Computed values

At the DFT-r2SCAN level, tetragonal lithium copper telluride (LiCuTe) (I-4c2) shows a volume of 19.0 Å³/atom.

At the r²SCAN+U, with independent particles level, hexagonal sodium nickel oxide (NaNi4O8) (P63/mmc) shows a film's extinction coefficient k at 365 nm of 2.26 and a film's refractive index n at 365 nm of 2.32.

According to r²SCAN+rVV10, rhombohedral intermetallic Sr3LuBi3 (R3c) has a formation energy of -1.09 eV/atom.

At the r²SCANh level, tetragonal Ti9SiO20 (I-4) shows a density of 3.92 g/cm³.

At the DFT-HSE06 level, tetragonal magnesium cadmium selenide (MgCd4Se5) (I-4) shows a calculated least direct gap of 1.94 eV.

At the r²SCAN+D4 level, CuTe (P4/nmm) shows a shear modulus of 14.7 GPa and a Young's modulus of 38.4 GPa.

At the r²SCAN+U level, orthorhombic Ni2Nb3SbO12 (Cmm2) shows a calculated least direct gap of 2.91 eV.

According to DFT-r2SCAN, ZrNbBeB3 (P3m1) has a bulk modulus of 238 GPa.

According to derived from AMSET without the carriers' screening of phonons (r²SCAN's bands fitted to HSE06's, with spin-orbit coupling), and from the phonons' Boltzmann equation (r²SCAN+rVV10), orthorhombic sodium silver antimonide (Na2AgSb) (Cmcm) (temperature: 300) has a peak figure of merit with electrons at 600 K for the lattice scaled from 300 K of 0.88.

At the r²SCANh level, cubic Li3Sm3Te2O12 (Ia-3d) (remark: without LO-TO splitting) shows a highest zone-center phonon of 750 cm-1.

According to r²SCAN+rVV10, a (21-30)-oriented surface of hexagonal gallium aluminum arsenide (GaAl3As4) (P63mc) has a surface energy of 1.04 J/m2.

According to DFT-r2SCAN, a (103)-oriented surface of tetragonal neodymium silver germanide (NdAg2Ge2) (I4/mmm) has a surface energy of 0.93 J/m2.

According to DFT-HSE06, orthorhombic InGaAsP (Pmm2) has a calculated least direct gap of 1.08 eV.

At the DFT-HSE06 level, rhombohedral lithium beryllium aluminum oxide (LiBeAlO3) (R3m) shows a calculated band gap of 8.81 eV.

According to phonons alone in r²SCAN, at 300 K, monoclinic lithium titanium nitride (LiTi3N4) (C2/m) (spin-orbit: if heavy) has a phonon-limited resistivity at 300 K of 30.40 μΩ cm and a mean free path of electrons at 300 K in r2SCAN, with any correction for spin-orbit coupling of 6.9 nm.

At the r²SCAN, from the optical spectrum level, rhombohedral TaW3O9F3 (R32) shows a plasma energy of the free electrons of 3.51 eV.

At the HSE06 with spin-orbit coupling level, cubic SnGeTe2 (Fd-3m) shows a calculated band gap of 0.18 eV.

At the r²SCAN+rVV10 level, orthorhombic hafnium tin selenide (HfSnSe3) (Pnma) shows a magnetic moment of 0.00 μB/atom.

At the DFT-r2SCAN level, cubic intermetallic Fe2Ni3Pt3 (Im-3m) shows a largest atomic moment of 3.39 μB, a magnetisation of 1.15 T, a size of the spin polarisation at Fermi level of 49 % and a lead of parallel spins over the best other order of 79 meV per magnetic atom.

At the r²SCANh level, LaScNb6O12 (P-31m) shows a static dielectric constant of 14.1.

Experiment gives Cu2O (Pn-3m) a band gap of 2.17 eV (0 K, direct). According to r²SCAN+rVV10, cubic copper(I) oxide (Pn-3m) has a calculated band gap of 0.81 eV.

According to DFT-r2SCAN, the (010) surface of Rb2BrCl5 (P21/m) has a surface energy of 0.10 J/m2.

According to r²SCAN+rVV10, orthorhombic niobium oxynitride (Pca21) has a magnetic moment of 0.00 μB/atom.

At the DFT-r2SCAN level, ZrFe4Zn (F-43m) shows a formation energy of -0.06 eV/atom.